Formula  Symmetry  System  Method  Remark  Result
gaseous Ti(OMe)4(SMe2)  -  -  PBE0-D3(BJ)  -  shortest Ti-O bond in the coordination sphere of the central atom 1.809 angstrom; longest Ti–O coordination distance at the Ti center 1.832 angstrom; distance from the central Ti to the ligand S atom 2.823 angstrom; IAO atomic charge at the Ti center 1.48 e; net Bader charge on the Ti center 2.31 e
barium titanium oxide (BaTiO3)  #99  tetragonal perovskite structure, in tension along [100], other stresses relaxed  r2SCAN meta-GGA  in r2SCAN the structure is unstable, or nearly so, even before it's strained  d_min(Ti–O) at peak stress (neighbor pairs of the unstrained lattice) 1.78 angstrom; longest Ti-O distance at maximum stress among pairs that are neighbours in the undeformed lattice 2.48 angstrom; d_min(Ba–O) at peak stress (neighbor pairs of the unstrained lattice) 2.71 angstrom; longest Ba-O distance at maximum stress among pairs that are neighbours in the undeformed lattice 3.13 angstrom
gaseous Ti(OiPr)3⁻  -  singlet, anion of: triisopropoxotitanium  ωB97X-D3(BJ)  -  smallest titanium–oxygen internuclear separation (central atom to ligand) 1.844 angstrom; largest Ti–O separation between centre and ligand 1.867 angstrom; min ∠O-Ti-O 118 degrees; maximum bond angle θ(O-Ti-O) 121 degrees